First-principles data

PBEsol+SOC predicts that Ga2AlN2As (P3m1) has a theoretical E_gap of 0.00 eV.